Simulation summary

Crystal; Symmetry; Case; Method; Remark; ΔV_m (> 0 if the migration barrier rises under compression) [Å3]; Strain derivative of the migration barrier for biaxial strain in the (001) plane (tensile positive) [meV/%]; Minimum strain derivative of the migration barrier over orientations, uniaxial stress along [100] (tensile strain positive) [meV/%]; Largest (most positive) strain coefficient of the migration energy among orientations, under uniaxial tension along [100] [meV/%]
wurtzite AlN; No. 186; diffusion of Al-site Ga via Al vacancies, path: the lowest for long-range travel within one plane, charge -3; HSE06; "a rival form or path lies close; not checked against measurements"; -2.8; 121; -12; 150